Crystal, Space group, Case, Method, Result
hexagonal HCdOCl, No. 186, "(11-20) slab, film 5.5 angstroms in thickness", HSE06@PBE, theoretical band gap 4.42 eV
Li4Ga4SiGe3, P-43m, -, PET-OMat-S (machine-learned potential), transverse speed of sound in a polycrystal 2.875 km/s; elastic Debye temperature 363.7 K